Calculated properties

formula, space group, theory, frequency of the highest polar LO mode [cm⁻¹], measured
Na3SmBr6, R-3, r2SCAN and r2SCAN+rVV10, 214, -
RhGaF₆, R3̄, r²SCAN, 650, -
Cd2TeSe, P3m1, r2SCAN and r2SCAN+rVV10, 196, "CdSe0.5Te0.5 (alloy, wurtzite, P63mc): zone-centre LO phonon 157 cm⁻¹ (single crystal, 300 K, CdTe-like mode, average of A1 and E1, far-infrared reflectivity)"
fergusonite dysprosium orthoniobate, -, r²SCAN, 844, -
C2H6MnO6P2, P-1, r2SCAN+rVV10 and HSE06, 3099, -
ordered Hg₀.₂Cd₀.₈Te, R3m, r2SCAN and r2SCAN+rVV10, 164, -
GeSiS₃, P2₁/c, r2SCAN and r2SCAN+rVV10, 626, -
TiLa₂CaO₆, P2₁/c, r²SCAN, 654, -
Mg2GaPN4, Pmn21, r²SCAN, 1021, -
Zn2GeSiN4, P21, r²SCAN, 951, -
TlGdS2, R-3m, r2SCAN+rVV10 and HSE06, 286, -
ordered ZrSe₁.₅S₀.₅, Pmn2₁, r2SCAN and r2SCAN+rVV10, 311, -